Calculated properties

rVV10 predicts that FeB-type MnB [Pnma] has a net magnetic moment of 0.9 μB per atom. In the lab, it shows a saturation moment per atom of 0.96 μB (extrapolated to 0 K).